Compound  Space group  System  Theory  Remark  Result
H8TiAs2F6  P-3m1  -  r2SCAN+D3(BJ)  doubtful  hole mass (harmonic mean over directions) 1.782 m_e
Ba2SiSe2S2  P2_1/m  -  PBEsol  doubtful  hole mass (harmonic mean over directions) 0.440 m_e
Rb4O8ICl3  Imm2  +2% uniaxial deformation along [010], cell otherwise fixed  PBEsol  -  hole mass (harmonic mean over directions) 1.745 m_e; energy relative to the unstrained cell 0.492 meV/atom; uniaxial stress, positive in tension 0.638 GPa
ZnTiO3  I4/mcm  -  r2SCAN  doubtful  hole mass (harmonic mean over directions) 0.659 m_e